{"formula": "post-reactive complex for Ru(CH3)Cl3 + Al(CH3)3 → Ru(CH3)2Cl2 + Al(CH3)2Cl (ligand exchange, gas phase)", "case": "singlet", "xc": "ωB97X-D3(BJ)", "separation of the aluminum and chlorine atoms between which the reaction forms a bond [Å]": 2.23, "Al-Cl Mayer bond order (bond formed by the reaction)": 0.69}
{"formula": "post-reactive complex for Pt(CH3)Cl(CO)2 + Al(CH3)3 → Pt(CH3)2(CO)2 + Al(CH3)2Cl (ligand exchange, gas phase)", "case": "singlet", "xc": "ωB97X-D3(BJ)", "separation of the aluminum and chlorine atoms between which the reaction forms a bond [Å]": 2.17, "Al-Cl Mayer bond order (bond formed by the reaction)": 0.99}